Formula  Space group  System  Theory  Remark  Result
(010)-oriented MgCdZn2O4 surface  Amm2  film thickness 11.8 Å  PBE  doubtful: it includes the strain energy of another functional's geometry  surface energy per unit area 2.2 J m⁻²
Mg2Zn3O5  R3m  substitutional F on the O site (site 1 of 5), with 20% fluorine  PBE  -  a 3.310 Å; cell parameter along the c axis 42.65 Å; mean dopant–neighbour distance over the 4 closest atoms 2.229 Å; per-atom volume change ΔV/V_0 9.844 %
hafnium(IV) telluride  P-3m1  ultrathin sheet, 5-layer  RPBE  -  work function Φ 4.6 eV
ZrNbCN  P4/mmm  (110) surface, 4.6 Å film  rSCAN  -  D(E) averaged from about 0.2 eV below to about 0.2 eV above E_F 0.403 states/eV per atom
Hf2ZrCN2  P3m1  Cl substituting for C, 1 in 4  PBEsol  -  energy of substitution 2.2 eV
PtSeS  P3m1  -  r²SCAN+D3(BJ)  -  D(E) averaged from about 0.4 eV below to about 0.4 eV above E_F 0.092 states/eV per atom
C  -  sheet  r²SCAN+rVV10  -  work function Φ 4.3 eV
GeSc2Se2Te2  Imm2  -  PBE  -  calculated band gap 0.3 eV